Calculated properties

SiO2 on Si(001), O atom (bonded to 2 Si at 1.63 to 1.64 Å with an angle of 149°; 1.6 Å from the defect's centre; 0.7 Å into the Si from the interface) at a Si dangling bond (backed by two Si and one O) (charge 0; spin moment 1 μB; 1.3 Å into the Si from the interface) in a stack by r2SCAN ΔSCF on HSE06 geometries (remark: atoms' shifts narrowly missed their lab check; one small model of the interface; the mean of any spin-split line) → core-level O 1s binding-energy shift (relative to the same atom without the defect) -0.09 eV
a bilayer of ZrSSe (S-Zr-Se from the bottom) on GaSe in AbbA BcA stacking, sites lettered from the bottom, anions in capitals, strained to a common lattice by rev-vdW-DF2 with spin-orbit coupling (remark: not checked against measurements) → valence band maximum relative to the vacuum above (at Γ) -5.990 eV, share of the valence band maximum on layer 1 from the bottom 2 %, share of the valence band maximum on layer 2 from the bottom 98 %, conduction band minimum relative to the vacuum above (at M) -5.366 eV, share of the conduction band minimum on layer 1 from the bottom 1 %, share of the conduction band minimum on layer 2 from the bottom 99 %
bond scission of adsorbed CHCHCHCHCCH that gives CHCCHCHCCH* and H* on tungsten (110) by r2SCAN+rVV10//rev-vdW-DF2 (remark: not checked against measurements) → reaction energy (each species adsorbed separately) -1.24 eV
4H-SiC in P63mc, carbon-site lithium (Li_C), 4H structure, lithium shifted off the quasicubic carbon site to an interstitial-like position next to the vacancy, charge state -1 by PBEsol (partly with r2SCAN force constants) + T-matrix (remark: not checked against measurements; the defect's scattering is probably a little low; a charged defect's resonance can depend on the cell's size; from a small supercell, whose images affect the defect strongly) → lowest resonant phonon-scattering frequency (sharp or broad, from the scattering phase shifts) 6.4 THz
rock-salt MgO, complex of magnesium-site titanium and oxygen-site nitrogen (Ti_Mg–N_O), charge 0, spin 1/2, about C4v symmetry, nucleus: O with 5 Mg at 2.09 to 2.14 Å and 1 Ti at 2.13 Å, 2.13 Å from the atom with the most spin, mean of 4 alike by hybrid DFT (HSE06) → principal ¹⁷O hyperfine value (smallest in size) 4.62 MHz, principal ¹⁷O hyperfine value (middle in size) 4.88 MHz, principal ¹⁷O hyperfine value (largest in size) -6.28 MHz, core-polarization part of the isotropic ¹⁷O hyperfine coupling 1.79 MHz
splitting of surface-bound SiH2I2 into surface-bound SiHI2 and H on the Co/Si-terminated (100) face of CoSi already carrying 20.5 adsorbed cobalt atoms per square nanometer, supercell area of 1.17 nm² by harmonic transition-state theory on rev-vdW-DF2 (remark: this method missed its lab check on clean surfaces' barriers; an adsorbed state may be short-lived; it may split as it lands; the saddle is mainly another motion than the bond's breaking; further bonds break past the saddle) → log10 of the forward rate constant in s⁻¹ (200 °C) 12.1, log10 of the forward rate constant in s⁻¹ (300 °C) 12.2, log10 of the forward rate constant in s⁻¹ (400 °C) 12.3
diamond-cubic Ge, complex of tin at a substitutional site and sulfur at a substitutional site (Sn_Ge–S_Ge), at the experimental lattice parameters, charge state +2 by DFT (r2SCAN) (remark: such values missed their lab check; one k-point can split like atoms by about 0.3 eV) → initial-state Ge 2p binding-energy shift from the perfect crystal (mean over 2 atoms 3.1 Å from the defect's centre) 1.19 eV, initial-state Ge 2p binding-energy shift from the perfect crystal (mean over 2 atoms 3.2 Å from the defect's centre, the lower in value of 2 sorts there) 0.34 eV, initial-state Ge 2p binding-energy shift from the perfect crystal (one atom 3.2 Å from the defect's centre, the higher in value of 2 sorts there) 1.21 eV, initial-state Ge 2p binding-energy shift from the perfect crystal (one atom 3.3 Å from the defect's centre) 0.35 eV, initial-state Ge 2p binding-energy shift from the perfect crystal (mean over 5 atoms 4.2 Å from the defect's centre) 0.48 eV, initial-state Ge 2p binding-energy shift from the perfect crystal (one atom 5.0 Å from the defect's centre) 0.44 eV
lone Pd adatom at a square-microfaceted A step on Ni(111) by r2SCAN+rVV10 (remark: this method missed its lab check on metal adatoms) → adsorption energy at the step's foot, from the free atom (negative if bound) -4.738 eV